{"compound": "Ca2CdHgGe2", "space_group": "P-4m2, tetragonal", "method": "SG4", "electronic DOS in a window of about ±0.4 eV centered on the Fermi energy [states/eV per atom]": 0.303, "mixing enthalpy with respect to P4/nmm CaHgGe and P4/nmm CaCdGe [meV per atom]": -5.210}
{"compound": "Ir5Co9", "space_group": "P3m1, trigonal", "method": "optB88-vdW", "electronic DOS in a window of about ±0.4 eV centered on the Fermi energy [states/eV per atom]": 1.279, "degree of spin polarisation around EF [%]": -4.42, "largest local magnetic moment (spin contribution) [μB]": 1.604}
{"compound": "Ca3Ir4Sn4", "space_group": "I-42m, tetragonal", "system": "Sb substitutional on Sn (SbSn), 1/12 substitution", "method": "hybrid DFT (HSE06)", "electronic DOS in a window of about ±0.4 eV centered on the Fermi energy [states/eV per atom]": 0.377}
{"compound": "Nb5Te4", "space_group": "I4/m, tetragonal", "method": "HSE12", "electronic DOS in a window of about ±0.4 eV centered on the Fermi energy [states/eV per atom]": 0.389}
{"compound": "ScZr2NbC4", "space_group": "Imma, orthorhombic", "method": "r2SCAN+rVV10", "electronic DOS in a window of about ±0.4 eV centered on the Fermi energy [states/eV per atom]": 0.167}
{"compound": "Ti2FePt", "space_group": "P4/mmm, tetragonal", "system": "Ta substitutional on Ti (TaTi), 1/16 substitution", "method": "DFT (r2SCAN)", "electronic DOS in a window of about ±0.4 eV centered on the Fermi energy [states/eV per atom]": 0.790}
{"compound": "SrAgCuSi2", "space_group": "I-4m2, tetragonal", "method": "r2SCAN+rVV10+SOC", "electronic DOS in a window of about ±0.4 eV centered on the Fermi energy [states/eV per atom]": 0.308}
{"compound": "NiPd3Cu2Sn2", "space_group": "Pmmm, orthorhombic", "method": "r2SCAN+rVV10", "electronic DOS in a window of about ±0.4 eV centered on the Fermi energy [states/eV per atom]": 0.464, "mixing enthalpy with respect to Pmmm Pd2CuSn and Pmmm Ni2CuSn [meV per atom]": 12.80}
{"compound": "TiWNiCu", "space_group": "P4mm, tetragonal", "method": "DFT (r2SCAN)", "electronic DOS in a window of about ±0.4 eV centered on the Fermi energy [states/eV per atom]": 0.764, "degree of spin polarisation around EF [%]": 11.54, "largest local magnetic moment (spin contribution) [μB]": 0.638}
{"compound": "Mo4BSi", "space_group": "P4/mcc, tetragonal", "method": "hybrid DFT (HSE06)", "electronic DOS in a window of about ±0.4 eV centered on the Fermi energy [states/eV per atom]": 0.546}
{"compound": "BaPtGa", "space_group": "P2_13, cubic", "method": "hybrid DFT (HSE06)", "electronic DOS in a window of about ±0.4 eV centered on the Fermi energy [states/eV per atom]": 0.515}
{"compound": "VRh6Al", "space_group": "P4/mmm", "system": "neutral H interstitial, 32-atom cell", "method": "r2SCAN+SOC", "electronic DOS in a window of about ±0.4 eV centered on the Fermi energy [states/eV per atom]": 0.727}
{"compound": "NbWSi3C5", "space_group": "P3m1", "system": "P substituting for C (site 4 of 5), 1 in 20", "method": "HSE12", "electronic DOS in a window of about ±0.4 eV centered on the Fermi energy [states/eV per atom]": 0.227}
{"compound": "MgHfNi4", "space_group": "F-43m, cubic", "system": "neutral H in an interstitial position (H_i), 24-site supercell", "method": "DFT (r2SCAN)", "electronic DOS in a window of about ±0.4 eV centered on the Fermi energy [states/eV per atom]": 0.692}
{"compound": "PdAu3Sn6", "space_group": "P21/c", "method": "BEEF-vdW", "electronic DOS in a window of about ±0.4 eV centered on the Fermi energy [states/eV per atom]": 0.386}
{"compound": "TiCuAl5", "space_group": "R3m, rhombohedral", "system": "Zn substitutional on Al (ZnAl) (site 4 of 5), 1/20 substitution", "method": "DFT (LDA)", "electronic DOS in a window of about ±0.4 eV centered on the Fermi energy [states/eV per atom]": 0.574}
{"compound": "Ir2Al8Ge", "space_group": "C2/m, monoclinic", "method": "mBEEF", "electronic DOS in a window of about ±0.4 eV centered on the Fermi energy [states/eV per atom]": 0.247}
{"compound": "A15 V3Pt", "system": "Pb substitutional on Pt (Pb_Pt), 1/8 substitution", "method": "hybrid DFT (HSE06)", "electronic DOS in a window of about ±0.4 eV centered on the Fermi energy [states/eV per atom]": 0.699}
{"compound": "BeCu", "space_group": "Pm-3m", "method": "PBEsol+SOC", "electronic DOS in a window of about ±0.4 eV centered on the Fermi energy [states/eV per atom]": 0.259}
{"compound": "PtNi2CuAl4", "space_group": "P4mm", "system": "Zn substituting for Al (next to 6 Al and 8 Ni), 1 in 16", "method": "mBEEF", "electronic DOS in a window of about ±0.4 eV centered on the Fermi energy [states/eV per atom]": 0.345}
{"compound": "RhCoNi4Al6", "space_group": "Pmm2, orthorhombic", "system": "neutral antisite Co on the Al sublattice (CoAl) (next to 6 Al, 2 Co, 4 Ni and 2 Rh), 24-site supercell", "method": "HSEsol", "electronic DOS in a window of about ±0.4 eV centered on the Fermi energy [states/eV per atom]": 0.238, "degree of spin polarisation around EF [%]": 6.87, "largest local magnetic moment (spin contribution) [μB]": 2.194}
{"compound": "Sc3TiIr4", "space_group": "P4/mmm, tetragonal", "system": "neutral Ti monovacancy (VTi), 32-site supercell", "method": "DFT (PBEsol)", "electronic DOS in a window of about ±0.4 eV centered on the Fermi energy [states/eV per atom]": 0.348}
{"compound": "Pt4S5Te3", "space_group": "Pm, monoclinic", "system": "neutral S monovacancy (VS) (site 5 of 5), 24-site supercell", "method": "rev-vdW-DF2", "electronic DOS in a window of about ±0.4 eV centered on the Fermi energy [states/eV per atom]": 0.305}
{"compound": "Ba2YAg3Bi4", "space_group": "P-4m2, tetragonal", "system": "neutral Bi monovacancy (VBi) (site 1 of 3), 30-site supercell", "method": "TM", "electronic DOS in a window of about ±0.4 eV centered on the Fermi energy [states/eV per atom]": 0.445}
{"compound": "Y2Rh3Cu", "space_group": "R-3m, rhombohedral", "system": "Au substitutional on Cu (AuCu), 25% Au substitution", "method": "DFT (LDA)", "electronic DOS in a window of about ±0.4 eV centered on the Fermi energy [states/eV per atom]": 0.762}
{"compound": "ZrGaAl", "space_group": "Pnma, orthorhombic", "system": "neutral Zr interstitial (Zr_i), 24-site supercell", "method": "DFT (r2SCAN)", "electronic DOS in a window of about ±0.4 eV centered on the Fermi energy [states/eV per atom]": 0.415}
{"compound": "Zr4RuPd", "space_group": "P4/mmm, tetragonal", "method": "DFT (LDA)", "electronic DOS in a window of about ±0.4 eV centered on the Fermi energy [states/eV per atom]": 0.854}
{"compound": "MoIr3", "space_group": "P6_3/mmc, hexagonal", "system": "Y substitutional on Mo (YMo), 1/6 substitution", "method": "PBEsol+SOC", "electronic DOS in a window of about ±0.4 eV centered on the Fermi energy [states/eV per atom]": 0.563}
{"compound": "Ag3Te", "space_group": "Pm-3m, cubic", "method": "AM05", "remark": "doubtful", "electronic DOS in a window of about ±0.4 eV centered on the Fermi energy [states/eV per atom]": 0.224}
{"compound": "hexagonal PdTe", "system": "Se substitutional on Te (SeTe), 1/16 substitution", "method": "DFT (LDA)", "electronic DOS in a window of about ±0.4 eV centered on the Fermi energy [states/eV per atom]": 0.518}
{"compound": "TaMo4Si3", "space_group": "C2/c", "system": "neutral Ta vacancy, 32-atom cell", "method": "DFT (PBEsol)", "electronic DOS in a window of about ±0.4 eV centered on the Fermi energy [states/eV per atom]": 0.613}
{"compound": "Si7C5", "space_group": "Pm", "method": "hybrid DFT (HSE06)", "electronic DOS in a window of about ±0.4 eV centered on the Fermi energy [states/eV per atom]": 0.123}